First-principles data

crystal, space group, system, theory, remark, result
ordered SrPt4Sb0.5P5.5, P1, -, TPSS, doubtful: it includes the strain energy of another functional's geometry, formation energy referenced to the C2/c phases of SrPt4Sb6 and SrPt4P6 37.05 meV per atom
La2Si2O7, P1, "N substituting for O (site 11 of 14), 1 in 28", r²SCAN, -, substitution energy E_sub 5.53 eV
Al2Ni3Ca, P6/mmm, "neutral Al-on-Ni antisite, 36-atom supercell, elemental reference states", DFT-LDA, doubtful: it includes the strain energy of another functional's geometry, formation energy E_f 0.52 eV
anti-Ruddlesden–Popper Bi2Ca4O, -, "Se atom occupying a Bi lattice site, 1 out of 10", r²SCAN, -, substitution energy E_sub -0.58 eV
PbAu2Y2, -, "(100) surface slab, thickness of about 8 Å, with substitution of the outermost Au by Ag", r²SCAN, -, work function Φ 3.48 eV
ordered CsRbK0.5Na0.5As, P3m1, -, PET-OMat-S (machine-learned potential), -, Voigt–Reuss–Hill shear modulus 5.04 GPa; aggregate Young's modulus Y (VRH) 13.10 GPa; frequency of the highest optical mode at Γ in the computed cell 139.7 cm⁻¹; formation energy referenced to the P-6m2 phases of Rb4KNaAs2 and Cs4KNaAs2 5.242 meV per atom; Poisson's ratio (Voigt–Reuss–Hill average) 0.300; longitudinal wave velocity of the polycrystalline aggregate 2.354 km s⁻¹
Al4PtRh3, P4/mmm, -, rMS-RPBEl, doubtful: it includes the strain energy of another functional's geometry, formation energy -1.12 eV per atom
MnMg2I3Br3, P1, -, LAK, -, computed band-gap energy 2.89 eV
CoRhV6, Pm-3, "neutral Co-on-vanadium antisite, 32-atom supercell, elemental reference states", BEEF-vdW, doubtful: it includes the strain energy of another functional's geometry, formation energy E_f 0.38 eV
InNiSb, F-43m, "(110) surface, 4.4 Å film", SG4, doubtful, work function Φ 4.22 eV
L10 FeNi, P4/mmm, "(110) surface, 7.0 Å film", mBEEF, -, work function Φ 4.58 eV
Ag5Sr, F-43m, -, GGA-PBEsol, -, density of states within about 0.4 eV of the Fermi energy 0.425 states/eV per atom